1. clean molybdenum (110) surface, bis(tert-butylimido)bis(dimethylamido)molybdenum adsorbed on a full inhibitor layer of acetylacetone (enol) (bound by Hacac → C5H7O2* + ½ H2; 3.3 per nm²), less one molecule per cell,, A = 1.54 nm² per cell: rev-vdW-DF2//r2SCAN+rVV10 (remark: not checked against measurements) non-dissociative adsorption energy (negative if bound) -0.78 eV
2. amorphous SiO2 with 4.1 OH per nm², MoO2Cl2 adsorbed on a full inhibitor layer of 1,3-dimethylimidazol-2-ylidene (bound by IMe + H* → C5H9N2*; 0.7 per nm²), 1.45 nm² cell: HSE06-D3(BJ)//r2SCAN+rVV10 (remark: not checked against measurements; includes a rearrangement of the surface; one patch of a glass that a learned potential made; the slab has a lower form) non-dissociative adsorption energy (negative if bound) -1.56 eV
3. hydroxylated monoclinic ZrO2(-111), with 4.5 bridging OH per nm², MoCl5 adsorbed on a full inhibitor layer of acetylacetone (enol) (bound by Hacac + OH* → C5H7O2* + H2O; 3.0 per nm²), less one molecule per cell,, 1.33 nm² cell: HSE06-D3(BJ)//r2SCAN+rVV10 (remark: not checked against measurements; the reference layer relaxed to a lower form) non-dissociative adsorption energy (negative if bound) -0.85 eV
4. TiN(111) capped by 1 ML O in the next-layer N positions, with one in three O bearing H, bis(cyclopentadienyl)ruthenium adsorbed, A = 0.93 nm² per cell: rev-vdW-DF2//r2SCAN+rVV10 (remark: not checked against measurements) non-dissociative adsorption energy (negative if bound) -0.83 eV
5. a-Ta₂O₅ with an OH site density of 4.7 sites/nm², HfCl4 adsorbed on a full inhibitor layer of (dimethylamino)trimethylsilane (bound by SiMe3(NMe2) + H* → SiC3H9* + C2H7N; 3.9 per nm²), less one molecule per cell,, A = 1.27 nm² per cell: HSE06-D3(BJ)//r2SCAN+rVV10 (remark: not checked against measurements; one patch of a glass that a learned potential made; the slab has a lower form) non-dissociative adsorption energy (negative if bound) -1.01 eV
6. clean ruthenium (0001) surface, MoOF4 adsorbed, A = 1.01 nm² per cell: rev-vdW-DF2//r2SCAN+rVV10 (remark: this method missed its lab check on desorption; the adsorbed molecule has a nearly broken bond) non-dissociative adsorption energy (negative if bound) -1.83 eV
7. a-Al₂O₃ with an OH site density of 7.2 sites/nm², dicarbonyl(methylcyclopentadienyl)(nitrosyl)molybdenum adsorbed on a full inhibitor layer of (dimethylamino)trimethylsilane (bound by SiMe3(NMe2) + H* → SiC3H9* + C2H7N; 2.7 per nm²), less one molecule per cell,, A = 1.11 nm² per cell: rev-vdW-DF2//r2SCAN+rVV10 (remark: not checked against measurements; one patch of a glass that a learned potential made; the slab has a lower form) non-dissociative adsorption energy (negative if bound) -0.67 eV
8. amorphous Si₃N₄ with 4.3×10¹⁴ cm⁻² NH₂ and 4.3×10¹⁴ cm⁻² NH, RuO4 adsorbed on a full inhibitor layer of methanesulfonic acid (bound by MeSO3H + NH2* → CH3SO3* + NH3; 3.4 per nm²), less one molecule per cell,, A = 1.16 nm² per cell: HSE06-D3(BJ)//r2SCAN+rVV10 (remark: not checked against measurements; one patch of a glass that a learned potential made; the slab has a lower form) non-dissociative adsorption energy (negative if bound) -0.67 eV
9. a-HfO₂ with an OH site density of 6.7 sites/nm², tetrakis(dimethylamido)hafnium adsorbed on a full inhibitor layer of hexamethyldisilazane (bound by SiMe3(NHSiMe3) + H* → SiC3H9* + SiC3H11N; 2.5 per nm²), less one molecule per cell,, A = 1.19 nm² per cell: ωB97M-V//r2SCAN+rVV10 (remark: not checked against measurements; one patch of a glass that a learned potential made) non-dissociative adsorption energy (negative if bound) -1.14 eV
10. bare W(110), WCl5 adsorbed on a full inhibitor layer of acetic acid (bound by AcOH → C2H3O2* + ½ H2; 7.4 per nm²), less one molecule per cell,, 1.48 nm² cell: rev-vdW-DF2//r2SCAN+rVV10 (remark: not checked against measurements; the adsorbed precursor is ionized, so this holds only at about one per cell) non-dissociative adsorption energy (negative if bound) -1.25 eV
11. clean cobalt (0001) surface, HfCl4 adsorbed on a full inhibitor layer of acetylacetone (enol) (bound by Hacac → C5H7O2* + ½ H2; 2.7 per nm²), A = 1.47 nm² per cell: r2SCAN+rVV10 (remark: not checked against measurements) non-dissociative adsorption energy (negative if bound) -0.45 eV
12. clean copper (111) surface, RuO4 adsorbed on a full inhibitor layer of benzotriazole (bound by benzotriazole → C6H4N3* + ½ H2; 4.7 per nm²), less one molecule per cell,, A = 1.48 nm² per cell: r2SCAN+rVV10 (remark: not checked against measurements; it binds more strongly between the inhibitors; the adsorbed precursor is ionized, so this holds only at about one per cell) non-dissociative adsorption energy (negative if bound) -0.77 eV
13. a-WO₃ surface (4.1 OH nm⁻²) representing the native oxide of tungsten, bis(dimethylamino)dimethylsilane adsorbed, A = 1.46 nm² per cell: rev-vdW-DF2//r2SCAN+rVV10 (remark: not checked against measurements; one patch of a glass that a learned potential made) non-dissociative adsorption energy (negative if bound) -1.08 eV
14. a-MoO₃ surface (4.1 OH nm⁻²) representing the native oxide of molybdenum, MoCl5 adsorbed on a full inhibitor layer of aniline (bound by aniline + OH* → C6H6N* + H2O; 2.7 per nm²), less one molecule per cell,, A = 1.46 nm² per cell: HSE06-D3(BJ)//r2SCAN+rVV10 (remark: not checked against measurements; one patch of a glass that a learned potential made) non-dissociative adsorption energy (negative if bound) -1.88 eV